Computed values

[r2SCAN] MgHgTe2 in P3m1, at 1 GPa: ΔV/V_0 = -2.410 %
[r2SCAN] Ag2ZnPbTe4 in I-42m, at 1 GPa: ΔV/V_0 = -2.244 %